Be2SnAs2 [P-3m1]; HSE06; magnetic moment per atom 0.0 μB/atom
LuCuZnS₃ [R3m]; r²SCAN; magnetic moment per atom 0.0 μB/atom
CsNi₃TlSe₂ [R-3m]; r²SCAN; magnetic moment per atom 0.0 μB/atom
LuPdSn [P-62m]; r²SCAN; magnetic moment per atom 0.0 μB/atom
CaPdAs [P-6m2]; r²SCAN; magnetic moment per atom 0.0 μB/atom
CaTlGa [P6₃mc]; PBE; magnetic moment per atom 0.0 μB/atom
LuZrIr₂ [Fm-3m]; r²SCAN; magnetic moment per atom 0.0 μB/atom
CsGaOCl2 [Pbcm]; r²SCAN; magnetic moment per atom 0.0 μB/atom
AgTcO₄ [Pmn2₁]; r²SCAN; magnetic moment per atom 0.0 μB/atom
LiNi₂Ga₃ [P6/mmm]; r²SCAN; magnetic moment per atom 0.0 μB/atom
LaPdSb₂ [P4/nmm]; PBEsol; magnetic moment per atom 0.0 μB/atom
Sn₃SeS₂ [P2₁/m]; vdW-DF-cx; magnetic moment per atom 0.0 μB/atom
(NF₃)(BrF₅) [P2₁/m]; r2SCAN+D4; magnetic moment per atom 0.0 μB/atom
Ag₂PbGeS₄ [Ama2]; HSE06; magnetic moment per atom 0.0 μB/atom
AcBiTe [I4/mmm]; PBEsol; magnetic moment per atom 0.0 μB/atom
Zr₂B₂C [R-3m]; PBE; magnetic moment per atom 0.0 μB/atom